Calculated properties

crystal, symmetry, system, functional, remark, result, lab value
monoclinic C2H12B2N2, P2_1/c, -, r2SCAN, -, hole mass (harmonic mean over directions) 1.938 m_e, -
tetragonal Pb3Mg2S5, I4/mmm, -, MACE-MPA-0 (machine-learned potential), without LO-TO splitting, highest zone-center phonon frequency 344 cm-1, -
rhombohedral Sb2Se2Te, R-3m, uniaxially strained by +2% along [0001], HSE06+D3, -, mean transverse strain -0.228 %, -
cubic Cr2Ir, Fd-3m, "biaxial ε_∥ = -0.5%, (001) plane", PET-OMAD-S (machine-learned potential), -, volume 11.9 Å³/atom, -
trigonal ordered AlTe0.5Se0.5, P3m1, -, sX-LDA, -, volume 26.9 Å³/atom, -
rhombohedral CaBi2GeO6, R3, -, r2SCAN, -, computed band gap 3.48 eV, -
tetragonal NbCo8, I4/mmm, -, SevenNet-0 (machine-learned potential), -, lowest optical phonon at the zone centre (negative if imaginary) 121.0 cm⁻¹, -
trigonal NbMo2S3Se3, P3m1, -, v2-sregTM, -, density of states within about 0.2 eV of the Fermi level 0.313 states/eV per atom, -
monoclinic Pb3Zn3S2Se4, Cm, -, MACE-MPA-0 (machine-learned potential), without LO-TO splitting, highest zone-center phonon frequency 278 cm-1, -
rhombohedral RbNa2Li3P2, R-3m, -, PET-OMAD-S (machine-learned potential), -, bulk modulus 21 GPa, -
orthorhombic Tm4Fe4Ge7, Fmm2, -, PBE, -, formation energy -0.54 eV/atom, -
hexagonal LiO, P6_3/mmc, initialized in the wurtzite phase, PBEsol+D3(BJ), -, density of states within about 0.2 eV of the Fermi level 1.157 states/eV per atom, -
monoclinic Pb3Zn4Se7, Cm, -, r2SCAN, -, formation energy -0.64 eV/atom, -
trigonal Li7Ag2, P-31m, -, MACE-MPA-0 (machine-learned potential), -, elastic constant C44 8.31 GPa; Poisson's ratio (Hill average) 0.357; longitudinal speed of sound in a polycrystal 3.681 km/s; transverse speed of sound in a polycrystal 1.736 km/s; elastic Debye temperature 222.9 K, -
trigonal Sn2GeSe6, P-3m1, -, rev-vdW-DF2, -, lowest optical phonon at the zone centre (negative if imaginary) 18.44 cm⁻¹, -
SrCu2O3, Cmmm, -3% uniaxial strain along [001], r2SCAN, -, "density of states within about 0.2 eV of the Fermi level 0.311 states/eV per atom; energy relative to the unstrained cell 4.513 meV/atom; uniaxial stress, positive in tension -3.258 GPa", -
rhombohedral CdHfF6, R-3, -, PBEsol, doubtful, hole mass (harmonic mean over directions) 0.997 m_e, -
rhombohedral CoAg, R-3m, at 6 GPa, PBEsol, -, volume 13.2 Å³/atom, -
tetragonal SnSi3C2Ge2, P-4m2, -, r2SCAN, -, lattice constant a 3.094 Å; lattice constant c 13.68 Å; density 4.722 g/cm³; mean distance to the nearest neighbour 2.176 Å, -
tetragonal CIN, P4/nmm, with the lattice vectors of CBrN, r2SCAN+rVV10, -, mean electron effective mass 1.29 m_e, -
ZrW2CrC4, R3m, -, MACE-MPA-0 (machine-learned potential), -, volume 10.4 Å³/atom, -
orthorhombic TiTaCo4Ir2, Pmm2, -, r2SCAN, doubtful, volume 12.9 Å³/atom, -
W3CrO12, Cm, -, r2SCAN, "doubtful: the cells may differ in a second way, such as a distortion that only some of them made, so their differences needn't come from the stated change", lattice constant a 10.67 Å; lattice constant b 10.71 Å; lattice constant c 3.843 Å; longest distance from O to its first shell of neighbours 2.061 Å, -
cubic Nb3W5, Im-3m, -, HSE06, -, bulk modulus 273 GPa, -
YPt2Ge2, P4/nmm, at 9 GPa, CHGNet 0.3.0 (machine-learned potential), without LO-TO splitting, highest zone-center phonon frequency 234 cm-1, -
tetragonal CoNi3, I4/mmm, with the lattice vectors of PtNi3, PBEsol, -, net magnetic moment 0.95 μB/atom, "unstrained Co0.25Ni0.75 (alloy, fcc, Fm-3m): saturation moment per atom = 0.876 μB (298 K)"
tetragonal Pt4Se, P-42_1c, -, r2SCAN, -, lattice constant a 5.498 Å; lattice constant c 5.365 Å; density 17.60 g/cm³; mean distance to the nearest neighbour 2.546 Å, -
IrO2, Pa-3, at 10 GPa, r2SCAN, -, lattice constant a 4.855 Å; density 13.01 g/cm³; mean distance to the nearest neighbour 1.987 Å; shortest distance from Ir to its first shell of neighbours 1.987 Å; longest distance from Ir to its first shell of neighbours 1.987 Å; change in volume -2.846 %, IrO2 (P42/mnm) at ambient pressure: density = 11.7 g/cm³
trigonal Fe3Co5Pd2, P3m1, -, TPSS, -, net magnetic moment 1.71 μB/atom, -
rhombohedral LaZrAs2, R-3m, -, OFR2, -, density of states within about 0.2 eV of the Fermi level 0.459 states/eV per atom; mean Fermi velocity 5.295 10⁵ m/s, -
orthorhombic VWRh10, Imm2, -, PBEsol, -, volume 13.6 Å³/atom, -
tetragonal CrPt2Ni, I-4m2, -, SevenNet-l3i5 (machine-learned potential), -, volume 13.8 Å³/atom, -